DFT results

Calculations on a tetragonal CaRu4Sn6(001) slab [I-42m, tetragonal] (9.8 Å film) with DFT (PBEsol) yield an E_vac − EF of 4.61 eV.